Simulation summary

r2SCAN+rVV10 predicts that amorphous As41Ge22S37 (remark: a learned potential made the glass; this method failed its lab check; its conductivities tend to be low) has an Allen-Feldman thermal conductivity at 100 K of 0.158 W m-1 K-1, an Allen-Feldman thermal conductivity at 150 K of 0.172 W m-1 K-1, an Allen-Feldman thermal conductivity at 200 K of 0.179 W m-1 K-1, an Allen-Feldman thermal conductivity at 250 K of 0.183 W m-1 K-1, an Allen-Feldman thermal conductivity at 400 K of 0.187 W m-1 K-1 and an Allen-Feldman thermal conductivity at 500 K of 0.188 W m-1 K-1.
r2SCAN+rVV10 predicts that amorphous SiAlOxNy (Si:Al = 63:37, O:N = 46:54) (remark: a learned potential made the glass) has a mass density of 2.925 g/cc, a Young's modulus of 179.168 GPa, an average cation CN of 4.082, an average distance between bonded atoms of 1.756 Å and an energy of formation ΔE_f of -1.957 eV per atom.